Simulation summary

[DFT (PBEsol)] NaKTe [F-43m, No. 216] (remark: without LO-TO splitting): ω_max(Γ) = 136 cm⁻¹
[DD-RSH-CAM] pyrite-type tin dioxide, [111] axis strained uniaxially by -0.5%: calculated minimum direct band gap = 3.862 eV; vs experimental value: SnO2 (P42/mnm): band gap = 3.7 eV (n-type)